Cs2PdHgCl6 (space group I4/mmm), (100) slab, 3.7 Å thick film
functional: GGA-PBEsol
E_vac − E_VBM: 5.74 eV

Al5P2Sb3 (space group I-4m2), neutral aluminum monovacancy (site 2 of 3), calculated in a cell of 50 atoms
functional: TPSSh
theoretical largest eigenvalue gap in the neighborhood of the Fermi level: 0.414 eV
theoretical HOMO-LUMO gap: 0.000 eV
total spin magnetic moment of the cell: 1 μ_B
highest spin moment of any atom: 0.112 μ_B

Ta4Pt4SiGe3 (space group Cm)
functional: MACE-MPA-0 (machine-learned potential)
K0: 154 GPa

Au2Ga2Sb (space group P63/mmc), (0001) slab, 6.4 Å thick film
functional: r2SCAN+SOC
surface energy σ: 0.69 J/m2

MoSSe (space group Pmmn), sheet, 1 layer
functional: r2SCAN+D3(BJ)
cleavage energy Ecl: 0.44 J/m2

TaWMo3N5 (space group P3m1), niobium incorporated on the tungsten sublattice, 1/4 substitution
functional: HSE
electronic DOS in a window of about ±0.4 eV centered on the Fermi energy: 0.384 states/eV per atom

Fe10Si, (100) film, about 10 Å thick, with Ru for the outermost Fe
functional: r²SCAN
vacuum work function: 4.15 eV

Cu2SnCl6 (space group R3), 2D form, 1-layer
functional: rVV10
harmonic mean of the directional hole effective masses: 1.647 m0

Ti8Al2CN5 (space group P-3m1)
functional: SCAN+rVV10
electronic DOS in a window of about ±0.4 eV centered on the Fermi energy: 0.317 states/eV per atom

BiInSe3 (space group Pnma), (100) surface, 4.9 Å film
functional: r²SCAN
E_vac − E_VBM: 5.75 eV

KGdTe2 (space group R-3m), neutral Gd vacancy, 28-atom cell
functional: r²SCAN
total spin magnetic moment of the cell: 39 μ_B
highest spin moment of any atom: 6.788 μ_B

Sc3RuGa3Ge2 (space group P31m)
functional: HSE
electronic DOS in a window of about ±0.4 eV centered on the Fermi energy: 0.183 states/eV per atom